r2SCAN+rVV10 run on Pb₃CdS₄ (Imm2, orthorhombic), neutral v_S center (next to 2 Cd and 3 Pb), 24-atom supercell finished: mean outward NN displacement Δr around the defect = -0.134 Å, maximum displacement of a host atom from its unrelaxed position = 0.386 Å
DFT-PBEsol run on Zr₂Sn (I4/mcm, tetragonal), (101) surface, 8.7 Å thick film finished: work function Φ = 3.69 eV
DFT-r2SCAN run on orthorhombic CaTiO₃, Mo_Ti center, dopant: Mo, 12.5% finished: total magnetization of the cell = 2 μB
MACE-MPA-0 (machine-learned potential) run on KRbZrCl₄Br₂ (I4̄, tetragonal) finished: ΔHf = -1.98 eV per atom
DFT-r2SCAN run on La₄SbSe₂S (Imma, orthorhombic), neutral Sb_S center, 32-atom supercell finished: DOS within ~0.4 eV of EF = 0.493 states/eV per atom
DFT-r2SCAN run on Sc₆InGa₅ (Immm, orthorhombic), neutral Sc_Ga center (site 1 of 3), 24-atom supercell finished: DOS within ~0.4 eV of EF = 0.715 states/eV per atom
r2SCAN+SOC run on Au₃Ag₄In₂ (C2/m, monoclinic), (100) surface, 8.8 Å thick film (remark: doubtful) finished: DOS within ~0.2 eV of EF = 0.343 states/eV per atom
DFT-PBEsol run on IrGaS (Pmn21), Cl substituting for S, 1 in 8 finished: theoretical largest energy gap near the Fermi level = 0.275 eV, theoretical energy separation between the highest filled and lowest empty states = 0.000 eV